| compound | case | method | remark | result |
|---|---|---|---|---|
| interstitial Cl in the subsurface of Al/Ru-terminated RuAl(110) | 1.3 chlorine atoms per nm², in the most stable of the sites lying 2.15 to 4.3 Å under the surface | rev-vdW-DF2 | metastable, as a structure with a displaced host atom lies lower | smallest of the three chlorine vibration frequencies in the rigid-lattice approximation 257 cm⁻¹; middle of three vibrational eigenfrequencies with only the Cl atom free to move 320 cm⁻¹; Cl vibrational frequency (highest of three modes, frozen lattice) 425 cm⁻¹ |
| additional Cl atom in a-W2C | in one cell, at the highest saddle of the easiest endless path, with nearby atoms W 2.28, W 2.35, W 2.35, W 2.40, C 2.41, C 2.48, W 2.88 Å away | DFT-r2SCAN | a learned potential made the glass; no mode is imaginary here, as the unstable one also moves the host | lowest of the three local vibrational mode (LVM) frequencies of Cl in the frozen host 326 cm⁻¹; rigid-host ν_vib(Cl) for the middle of the three modes 382 cm⁻¹; Cl vibrational frequency (frozen host, highest of three modes) 402 cm⁻¹ |